First-principles data

## monoclinic zirconium titanium silicide ZrTi₃Si₄ in #6, biaxially strained by +2% in the (100) plane
DFT (PBEsol) results
calculated Eg: 0.00 eV

## tantalum tungsten sulfide TaWS₄, two-dimensional (2D) nanosheet
r2SCAN meta-GGA results
lowest zone-center optical phonon frequency (negative if imaginary): 117.3 cm-1